{"compound": "cubic Mo", "space_group": "#229", "system": "suspended (100)-oriented film, 0.95 nm in thickness,, at 300 K, for charge transport in the [011] direction in a slab of 6 atomic planes", "method": "r2SCAN", "remark": "not checked against measurements", "ballistic conductance per unit width [G₀/nm]": 11.0, "ballistic conductance per unit area [×10¹⁵ S/m²]": 0.901, "(G_bal/A)/(G_bal/A)_bulk": 0.783, "conductivity ratio σ/σ_bulk assuming equal, constant relaxation times": 0.426}
{"compound": "gaseous SnMe3F", "system": "name: fluorotrimethyltin", "method": "ωB97M-V//ωB97X-D3(BJ)", "remark": "not checked against measurements; the ion is at best metastable; a dipole-bound anion wouldn't show in this basis", "adiabatic electron affinity [eV]": -0.21}